Computed values

Cu₃FeSe₄ [P4̄3m] by PBEsol => density of states within about 0.4 eV of the Fermi level 0.454 states/eV per atom, spin polarisation near the Fermi level 60.14 %, largest spin moment on one atom 2.630 μB, magnetocrystalline anisotropy (positive for an easy axis) 0.000 meV/atom, magnetocrystalline anisotropy per volume (positive for an easy axis) 0.000 MJ/m³, orbital moment of the most magnetic element 0.074 μB
MnCoFe₆Pd₂Ni₂ [Pm], 1 + 1 superlattice by AM05 (remark: doubtful) => magnetic moment 1.32 μB/atom
RbAgCdSe₂ [I4̄m2] by PBEsol => formation energy -0.65 eV/atom
Ta₂Mo₂CoIrRh₂ [Pmmm], 1 + 1 superlattice by v2-sregTM => density of states within about 0.4 eV of the Fermi level 0.812 states/eV per atom
Po3Bi2, sheet, two layers, parallel, Po over Po by HSE06+D3 => electron affinity 4.39 eV
BeHgGe₂As₄ [I4̄] by MACE-MPA-0 (machine-learned potential) => elastic constant C44 30.38 GPa, highest zone-centre vibration of the computed cell 460.1 cm⁻¹, Poisson's ratio (Hill average) 0.328, longitudinal speed of sound in a polycrystal 4.010 km/s, transverse speed of sound in a polycrystal 2.029 km/s, elastic Debye temperature 237.1 K
Ta₂V₂GeSi [P4mm] by PBEsol => formation energy -0.52 eV/atom
YLu [P3̄m1], 2 + 2 superlattice by HSE06 => volume 32.1 Å³/atom
TaRuGe [Pnma] by HSE06 => density of states within about 0.4 eV of the Fermi level 0.440 states/eV per atom
GdInO₃ [P3̄m1], 2 + 2 superlattice by PBEsol => formation energy -2.52 eV/atom
AgCuCoSn [Pmmm] by WC => density of states within about 0.4 eV of the Fermi level 0.708 states/eV per atom
In₄SeS [Amm2] by OFR2 => density of states within about 0.4 eV of the Fermi level 0.271 states/eV per atom
BaSr₃In₄As₄ [I4mm] by PBEsol+D3(BJ) => density of states within about 0.4 eV of the Fermi level 0.334 states/eV per atom
MgZnPb₂Bi₄ [P4/mmm], 1 + 1 superlattice by HSE06 => density of states within about 0.4 eV of the Fermi level 0.454 states/eV per atom
MnCuCo₄Sn₂ [P4/mmm], 1 + 1 superlattice by BLYP => density of states within about 0.4 eV of the Fermi level 1.020 states/eV per atom, spin polarisation near the Fermi level 2.63 %, largest spin moment on one atom 2.935 μB
Ta₃Nb₃Pt₂ [R32], 1 + 1 superlattice by r2SCAN => density 14.57 g/cm³, mean distance to the nearest neighbour 2.653 Å, lattice constant a 7.305 Å, lattice constant c 8.967 Å, mean distance from Nb to its 14 nearest neighbours 3.005 Å, mean distance from Ta to its 14 nearest neighbours 3.003 Å